crystalline Co (P63/mmc), etch reaction Co(s) + HCOOH(g) → Co(HCOO)(g) + 0.5 H2(g)
functional: rev-vdW-DF2//r2SCAN+rVV10
remark: only r2SCAN+rVV10 has a lab check's verdict
overall reaction energy per atom removed: 3.91 eV

(100) HfF4 surface, reaction Hf* + 4 F* + 2 SiCl4(g) → Hf vacancy + HfF2Cl2(g) + 2 SiFCl3(g) at a top Hf atom (originally bonded to 6 F), 1.52 nm² surface cell
functional: RPBE//r2SCAN+rVV10
remark: r2SCAN+rVV10 missed its lab check on which materials etch
overall reaction energy per atom removed: 0.31 eV

fluorinated β-Ga2O3(010) with 11.6 F/nm², reaction Ga* + 3 F* + HBr(g) → Ga vacancy + GaF2Br(g) + HF(g) at a top Ga atom (originally bonded to 3 F and 2 O), 1.37 nm² surface cell
functional: ωB97M-V//r2SCAN+rVV10
remark: r2SCAN+rVV10 missed its lab check on which materials etch; the surface is metastable, as it has a lower form
overall reaction energy per atom removed: 4.33 eV

amorphous-phase HfO2, θ(F) = 6.7 nm⁻², reaction Hf* + 4 F* + 3 Si(CH3)3(OCH3)(g) → Hf vacancy + HfF(OCH3)3(g) + 3 SiF(CH3)3(g) at a top Hf atom (originally bonded to 5 F and 1 O), 1.19 nm² surface cell
functional: r2SCAN+rVV10
remark: this method missed its lab check on which materials etch; one patch of a glass that a learned potential made; the surface is metastable, as it has a lower form
overall reaction energy per atom removed: 3.99 eV

fluorinated m-HfO2(-111), F areal density 18.3 × 10¹⁴ cm⁻², reaction Hf* + 4 F* + 3 SiBr4(g) → Hf vacancy + HfFBr3(g) + 3 SiFBr3(g) at a top Hf atom (originally bonded to already come out onto the surface, 6.3 Å from its site, and has 6 F), rebuilt surface, 1.31 nm² simulation cell
functional: r2SCAN+rVV10
remark: this method missed its lab check on which materials etch; the surface has many rebuilt forms, and lower ones may exist; the surface is metastable, as it has a lower form
overall reaction energy per atom removed: 1.76 eV

bulk crystalline HfF4 (C2/c), etch reaction HfF4(s) + Hhfac(g) → HfF3(hfac)(g) + HF(g)
functional: ωB97M-V//r2SCAN+rVV10
remark: only r2SCAN+rVV10 has a lab check's verdict
overall reaction energy per atom removed: 2.60 eV

bulk ZnCl2 (Pna21), etch reaction ZnCl2(s) + THF(g) → ZnCl2(THF)(g)
functional: RPBE//r2SCAN+rVV10
remark: only r2SCAN+rVV10 has a lab check's verdict
overall reaction energy per atom removed: 0.08 eV

bulk crystalline AlF3 (R-3c), etch reaction AlF3(s) + THF(g) → AlF3(THF)(g)
functional: r2SCAN+rVV10
overall reaction energy per atom removed: 1.62 eV

bulk crystalline LaF3 (P-3c1), etch reaction LaF3(s) + CH3CN(g) → LaF3(CH3CN)(g)
functional: r2SCAN+rVV10
overall reaction energy per atom removed: 3.68 eV

(100) LiF surface, reaction Li* + F* + H(Me2amd)(g) → Li vacancy + Li(Me2amd)(g) + HF(g) (Me2amd = N,N'-dimethylacetamidinate) at a top Li atom (originally bonded to 5 F), 1.18 nm² surface cell
functional: RPBE//r2SCAN+rVV10
remark: r2SCAN+rVV10 missed its lab check on which materials etch
overall reaction energy per atom removed: 3.72 eV

GaF3(01-12) (5-fold-coordinated site), reaction Ga* + 3 F* + HI(g) → Ga vacancy + GaF2I(g) + HF(g) at a top Ga atom (originally bonded to 5 F), 2.01 nm² surface cell
functional: r2SCAN+rVV10
remark: this method missed its lab check on which materials etch
overall reaction energy per atom removed: 4.11 eV

(111) CaF2 surface, reaction Ca* + 2 F* + SiBr4(g) → Ca vacancy + CaFBr(g) + SiFBr3(g) at a top Ca atom (originally bonded to 7 F), 1.52 nm² surface cell
functional: ωB97M-V//r2SCAN+rVV10
remark: r2SCAN+rVV10 missed its lab check on which materials etch
overall reaction energy per atom removed: 5.70 eV

fluorinated wz-ZnO(10-10), 11.9 F nm⁻², reaction Zn* + 2 F* + 2 H(Me2amd)(g) → Zn vacancy + Zn(Me2amd)2(g) + 2 HF(g) (Me2amd = N,N'-dimethylacetamidinate) at a top Zn atom (originally bonded to 4 F and 1 O), 1.34 nm² surface cell
functional: ωB97M-V//r2SCAN+rVV10
remark: r2SCAN+rVV10 missed its lab check on which materials etch; the surface is metastable, as it has a lower form
overall reaction energy per atom removed: 2.65 eV

(110) MgF2 surface, reaction Mg* + 2 F* + 2 HCl(g) → Mg vacancy + MgCl2(g) + 2 HF(g) at a top Mg atom (originally bonded to 5 F), 1.58 nm² surface cell
functional: HSE06-D3(BJ)//r2SCAN+rVV10
remark: r2SCAN+rVV10 missed its lab check on which materials etch
overall reaction energy per atom removed: 5.43 eV

pristine amorphous Al2O3 surface, reaction Al* + 3 HCl(g) + CO(g) → Al vacancy holding 3 H + AlCl3(CO)(g) at a top Al atom (originally bonded to 3 O), 1.11 nm² surface cell
functional: RPBE//r2SCAN+rVV10
remark: not checked against measurements; one patch of a glass that a learned potential made
overall reaction energy per atom removed: -2.20 eV

(001) CuCl2 surface, reaction Cu* + 2 Cl* + HCOOH(g) → Cu vacancy + CuCl(HCOO)(g) + HCl(g) at a top Cu atom (originally bonded to 4 Cl), 1.67 nm² surface cell
functional: rev-vdW-DF2//r2SCAN+rVV10
remark: r2SCAN+rVV10 missed its lab check on which materials etch; a lower magnetic state may exist; its electronic state is in doubt
overall reaction energy per atom removed: 2.99 eV